Calculated properties

crystal & system & method & remark & E$_{kin}$ of the remaining atoms at the final time step (290 fs) [eV] & final potential energy gain after 290 fs [eV] & heat carried away to the surrounding material via damping during the entire 290 fs simulation [eV] \\
\hline
monolayer of MoS2 & one impact of a neutral 25 eV F atom, incident along the normal, on a line that passes 1.44 Å from S at the top and 1.89 Å from S at the top, slab at 0 K & r²SCAN molecular dynamics & one trajectory, not a mean & 6.26 & 3.90 & 0.43 \\